Within r²SCAN+rVV10, a surface Zn atom (bonded to 4 O, and to O of the adsorbate; 2.5 Å below the adsorbate-free surface's top heavy atom) beside reacted CO (turned into CHO2 (with OH from the slab, on In and Zn)) on amorphous InGaZnO4 with 6.9 OH groups/nm² (surface concentration Γ = 0.86 nm⁻²) (remark: one small patch, and a learned potential made the glass; the surface is metastable, as it has a lower form; other products may be lower) is found to have a minimum Zn–O bond length of 1.92 Å, a longest Zn–O bond length of 2.09 Å and a Zn–O bond length to the adsorbate of 2.26 Å.
The reaction O-H* + Hf(MeCp)2Me(OMe) → O-Hf(MeCp)2Me* + MeOH (Hf(MeCp)2Me(OMe) = methoxo(methyl)bis(methylcyclopentadienyl)hafnium) at a full inhibitor layer of acetic acid (bound by AcOH + OH* → C2H3O2* + H2O; 3.4 per nm²) on amorphous SiO2 with 4.1 OH per nm² (1.45 nm² cell, gas at 10 Pa) was studied in transition-state theory on ωB97M-V//r²SCAN+rVV10 (remark: not checked against measurements; a spectator ligand has slipped on or left its metal; from a constrained structure, not a true saddle; one patch of a glass that a learned potential made; the slab has a lower form; with estimated vibrations), where its lg(r_net / s⁻¹) per site, competing pathways excluded, T = 150 °C equals -19.2, its lg(r_net / s⁻¹) per site, competing pathways excluded, T = 250 °C equals -16.4 and its lg(r_net / s⁻¹) per site, competing pathways excluded, T = 350 °C equals -14.6.